First-principles data

Crystal & System & Method & Remark & ¹¹⁵In Fermi contact hyperfine coupling [MHz] & ¹¹⁵In hyperfine coupling tensor principal component (smallest in magnitude) [MHz] & Principal ¹¹⁵In hyperfine coupling constant of intermediate magnitude [MHz] & ¹¹⁵In hyperfine interaction along the principal axis of strongest coupling [MHz] \\
\hline
low-density amorphous InGaZnO4 (5.24 g/cm³) & In atom (neighbours O at 2.05, 2.07, 2.08, 2.10 and 2.30 Å; nearest metal In at 3.39 Å; 5.14 Å from the defect) at an O vacancy (charge +1; the missing O was bonded to 2 In and 1 Ga; nearest metals In at 1.9 Å, In at 2.0 Å, Ga at 2.1 Å, Ga at 2.9 Å and In at 3.5 Å) & r2SCAN & not checked against measurements; a learned potential made the glass; this method's Ga and In couplings were 30 to 70% too small in two measured radicals; the isotropic part lacks core polarization; this form is never the stable one in HSE06 & 75.8 & 72.1 & 72.7 & 82.8 \\